{"compound": "K3SbTe4", "space_group": "I-43m, no. 217", "system": "P_Te defect, 1 in 16", "method": "B3LYP", "total spin moment per cell [μB]": 1, "maximum spin magnetic moment on a single atom [μB]": 0.328}